HSE06 hybrid DFT predicts that a neutral Mg vacancy in Ba2MgSeO6 in Fm-3m (40-atom cell) (remark: doubtful: the moment doesn't fit the electron count, so bands are partly filled on this k-mesh) has a computed largest energy gap near the Fermi level of 3.019 eV, a computed energy gap between occupied and unoccupied states of 0.000 eV, a total spin moment per cell of 1 Bohr magnetons and a largest on-site spin moment of 0.072 Bohr magnetons. rev-vdW-DF2 gives tetragonal Al3RhIr2 in P4/mmm, no. 123 a DOS near E_F (about ±0.4 eV) of 0.306 states/eV per atom. HSE03+SOC predicts that the tetragonal GaRh2Ta (110) surface in P4/mmm, no. 123 (thickness t = 8.1 Å) has a DOS near E_F (about ±0.2 eV) of 0.602 states/eV per atom. r2SCAN+SOC gives rhombohedral Zr3Y5N8 in R-3m, no. 166 a DOS near E_F (about ±0.4 eV) of 0.207 states/eV per atom. r2SCAN meta-GGA gives a phosphorus-on-arsenic substitution (site 6 of 6) in triclinic Al2InAs3 in P1, no. 1 (1 in every 12 substituted) a substitution energy E_sub of -0.12 eV. DFT (PBEsol) gives an arsenic-on-selenium substitution in monoclinic ZnCd2SeTe2 in Cm, no. 8 (1 in every 6 substituted) a substitution energy E_sub of 1.72 eV. r2SCAN meta-GGA predicts that a silicon-on-aluminum substitution (next to 5 Al, 2 Rh and 2 Ti) in tetragonal Al8CuRhTi2 in P4/mmm, no. 123 (1 in every 16 substituted) has a substitution energy E_sub of -0.32 eV. HSE06 hybrid DFT gives monoclinic CrScNa2O4 in P2/m, no. 10 a computed largest energy gap near the Fermi level of 4.297 eV, a computed energy gap between occupied and unoccupied states of 4.297 eV and a largest on-site spin moment of 2.880 Bohr magnetons.